Task: estimate the r²SCAN result for a (010)-cut slab of ScTiGe$_4$ (~9 Å thick, indexed on the ordered crystal's axes, outermost Sc replaced by La) (remark: doubtful).
Answer: vacuum work function 3.7 eV

Q: What does TM give for CuInSeS in Cc (remark: doubtful: it includes the strain energy of another functional's geometry)?
A: The excess enthalpy over a mechanical mixture of I$\bar{4}$2d CuInSe$_2$ and I$\bar{4}$2d CuInS$_2$ is 0.806 meV per atom.

Q: What does GGA-PBEsol give for dipotassium trisulfide(100) in Cmc2$_1$ (3.6 Å thick)?
A: The VBM depth below vacuum is 4.8 eV.

Task: estimate the r²SCAN result for a neutral Se vacancy in In4Sb3Se in I-42m (32-atom cell, from the pure elements).
Answer: formation energy 1.0 eV

Q: What does r²SCAN+rVV10 give for neutral Cr on the Ca site (CrCa) in Ca$_2$Cr$_3$O$_8$ in C2/m (26-atom host supercell, chemical potentials taken from the elemental phases) (remark: doubtful: it includes the strain energy of another functional's geometry)?
A: The formation energy is 3.2 eV.

Q: What does PET-OMAD-S (machine-learned potential) give for Cu$_4$Ge in I4/m?
A: The bulk modulus is 131 GPa.

Q: What does HSE06 give for ordered Mg$_{0.25}$Zn$_{0.5}$Hg$_{0.25}$Te in I$\bar{4}$?
A: The volume is 32 Å^3/atom.

Task: estimate the GGA-PBEsol result for a Ti atom occupying a Ga lattice site (TiGa) in D03 Fe$_3$Ga (substitution level 1/8) (remark: doubtful).
Answer: DOS within ~0.4 eV of E$_F$ 0.951 states/eV per atom, degree of spin polarisation around E$_F$ -23.47 %, net magnetic moment of the simulation cell (spin only) 46.12 μB and highest spin moment of any atom 2.479 μB

Q: What does HISS+SOC give for BaMgAgGe$_2$(100) in I$\bar{4}$m2 (4.5 Å thick) (remark: doubtful)?
A: The DOS within ~0.2 eV of E$_F$ is 0.377 states/eV per atom.

Task: estimate the PET-OMat-S (machine-learned potential) result for Ni$_3$Cu in C2/m.
Answer: volume 11 Å^3/atom

Task: estimate the rev-vdW-DF2 result for a Sr atom occupying a Rb lattice site (SrRb) in Rb$_2$TeO$_2$F$_4$ in I4/m (substitution level 1/8) (remark: doubtful: it includes the strain energy of another functional's geometry).
Answer: ΔE$_{sub}$ -2.4 eV

Task: estimate the GGA-PBEsol result for a neutral La interstitial in SrLaCoH6 in F-43m (36-atom cell, from the pure elements).
Answer: formation energy 4.1 eV

Task: estimate the HSE03 result for ordered Mg$_{0.5}$Cd$_{0.5}$Te(010) in Cm (11.4 Å thick).
Answer: VBM depth below vacuum 5.9 eV

Task: estimate the HSE06 result for CaPtGa in P-6m2.
Answer: calculated band gap 0.0 eV

Q: What does PBEsol+DMFT give for a (100)-cut slab of Co$_3$Ga (ca. 7 Å thick, outermost gallium exchanged for indium)?
A: The calculated band gap is 0.0 eV.

Task: estimate the HSE06 result for a W atom occupying an I lattice site (WI) (site 2 of 4) in NaAuI$_4$O$_{12}$ in P1 (substitution level 1/8) (remark: doubtful: two programs disagree under PBEsol).
Answer: ΔE$_{sub}$ -6.0 eV

Task: estimate the r²SCAN result for a Mn atom occupying a Ru lattice site (MnRu) in RuPd$_7$ in Fm$\bar{3}$m (substitution level 1/4) (remark: doubtful).
Answer: net magnetic moment of the simulation cell (spin only) 7.206 μB

Task: estimate the GGA-PBEsol result for Ca3Hg2As4 in C2/m.
Answer: volume 23 Å^3/atom

Q: What does r²SCAN give for Ti substituting for Fe in Fe2B in I4/mcm (1 in 16) (remark: doubtful)?
A: The ΔE$_{sub}$ is -0.2 eV.

Q: What does r²SCAN give for a Ge atom occupying an Al lattice site ($\mathrm{Ge_{Al}}$) in Ti$_2$VIr$_2$CoAl$_2$ in P$\bar{4}$m2 (substitution level 1/8)?
A: The lattice parameter a is 4.294 angstrom, the cell parameter along the c axis is 6.090 angstrom, the average of the 14 shortest interatomic distances from the doping site is 2.813 angstrom and the volumetric strain based on volume per atom is 0.140 %.

Task: estimate the MACE-MPA-0 (machine-learned potential) result for a neutral As-on-Sb antisite (site 3 of 5) in In7As2Sb5 in P1 (42-atom cell, from the pure elements).
Answer: formation energy -0.2 eV

Task: estimate the HSEsol result for Ta$_2$WAl in P4/mmm.
Answer: calculated band gap 0.0 eV

Task: estimate the GGA-PBEsol result for ordered Rb$_{0.5}$K$_{0.5}$Cl$_2$ in P$\bar{1}$.
Answer: excess enthalpy over a mechanical mixture of C2/m KCl$_2$ and C2/m RbCl$_2$ 3.862 meV per atom

Q: What does LDA give for the neutral Sb self-interstitial ($\mathrm{Sb_{i}}$) in CaTlSbCl$_6$ in P312 (27-atom simulation cell)?
A: The calculated gap between the highest occupied and lowest unoccupied levels is 0.420 eV.